revPBE gives a film, in (110) orientation, of GaMn (roughly 9 Å in thickness, a {100} face of the cubic parent, outermost gallium substituted with platinum) a work function of 4.7 eV. DFT-PBE gives VSiC2(11-20) surface (R3m, #160) (d_slab = 7.7 Å) a work function of 4.3 eV. DFT-PBE predicts that FeB-type HfSi(100) surface (Pnma, #62) (d_slab = 3.5 Å) has a work function of 3.2 eV. DFT-r2SCAN predicts that a (100) film of GaSb (about 11 Å thick, with As for the outermost Sb) has a work function of 4.8 eV.